Computed values

ScGeTe4 (Cmc21), (010) surface by r²SCAN -> surface energy per unit area 0.07 J/m2
orthorhombic magnesium germanium nitride (120) surface (Pna21) by r2SCAN+rVV10 -> surface energy per unit area 2.13 J/m2